{"formula": "orthorhombic SnAg6Mg5", "sg": "Cmmm", "xc": "DFT (r2SCAN)", "real dielectric function ε_1(633 nm)": -14, "imaginary permittivity ε″ at 633 nm": 22}